DFT results

formula & space group & system & method & remark & result \\
\hline
AlN(10-10) fully covered with Al–NH2 and N–H groups (one adsorbate per top-layer Al or N) & - & band of the N-H stretch of hydrogen-bonded NH bonded to three Al (one mode per cell) at the reacting site after the step N-H* + N-Hf(NH2)3* → (N)2Hf(NH2)2* + NH3 (earlier: HfCl4 binds at N-H and loses Cl as HCl, then NH3 replaces the grafted group's Cl with NH2, releasing HCl (three times)), A_cell = 0.9 nm² & DFT-PBEsol & the product may have lower forms & average length of the bonds undergoing the stretching vibration 1.053 Å \\
clean W(110) surface & - & band of the W-O stretch of O bonded to Mo and W (mixed with the Mo-O stretch of O bonded to Mo and W; one mode per cell) at the reacting site before the step MoO2Cl* → MoO2* + Cl* (earlier: MoO2Cl2 dissociates at its bond to Cl), A_cell = 1.1 nm² & DFT-PBEsol & other bonds also changed, which the equation doesn't show & average length of the bonds undergoing the stretching vibration 1.944 Å \\
hydroxylated monoclinic HfO2(-111), with 2.3 terminal OH, 2.3 bridging OH and 2.3 H2O per nm² & - & surface O atom (bonded to H and Hf, and to Mg of the adsorbate; level with the adsorbate-free surface's top heavy atom) beside the adsorbed product of the step O-H* + MgCp2 → O-Mg(C5H5)* + CpH, coverage 0.76 per nm² & PBEsol ΔSCF on r2SCAN+rVV10 geometries & its lab check passed, but had no case like this; the product may have lower forms & O 1s core-level binding energy (CLBE, from the surface's pre-adsorption vacuum level, aligned to one measured peak) 535.90 eV; oxygen 1s core-electron binding energy shift (ΔCEBE) from the same level in the substrate 1.02 eV \\
ScAl & Pm-3m, No. 221 & vacancy-assisted Cu migration, replacing aluminum, with an aluminum-site vacancy as its partner & optB86b-vdW on r2SCAN geometries & not checked against measurements & impurity–vacancy binding energy (positive if attractive) -0.05 eV \\
polar orthorhombic (Pca21) Hf0.5Zr0.5O2 with Lu on 6.25% of the cation sites and compensating vacancies on 1.56% of the O sites & - & (111) film at 0% biaxial strain, one quasi-random Hf15Zr15Lu2O63 cell, uniform polarization reversal with the polar and spacer layers swapping roles & HSE06 on r2SCAN+rVV10 geometries & not checked against measurements & ferroelectric switching barrier 48.0 meV per formula unit \\
Si2N2O (disilicon dinitride oxide) & Cmc21, No. 36 & Fe_Si center, total magnetic moment 5 μB for q = -1 and 4 μB for q = -2 & HISS & such values missed their lab check & E(q = -1, Req of q = -2) − E(q = -1, Req of q = -1) 0.85 eV; Huang–Rhys factor in charge state -1, starting from the geometry of charge state -2 14; ħω_eff, charge state q = -1, along the -1/-2 configuration coordinate 50 meV; E(q = -2, Req of q = -1) − E(q = -2, Req of q = -2) 0.82 eV; Huang–Rhys factor in charge state -2, starting from the geometry of charge state -1 14; ħω_eff, charge state q = -2, along the -1/-2 configuration coordinate 47 meV \\
F on N's site near the interface of Al2O3 on GaN(0001) & - & 6.2 Å into the GaN from interface 1, the Ga face, (0001), of GaN against Al2O3 & DFT-r2SCAN & one site in one model; a metastable level in HSE06; the same calculation in HSE06 missed its lab check & defect transition level (+2/+1) above EV of GaN 2.24 eV; defect transition level (+1/0) above EV of GaN 1.83 eV \\
reaction Ru(cod)(CO)3* → Ru(cod)(CO)2* + CO* on Ru(0001) precovered with 7.5 NH per nm² & - & 1.59 nm² cell, cod: 1,5-cyclooctadiene & rev-vdW-DF2 & this method missed its lab check on clean surfaces' barriers; the layer has a lower arrangement that the search missed & transition-state level on the energy profile, with the gas-phase reactant as zero -3.08 eV \\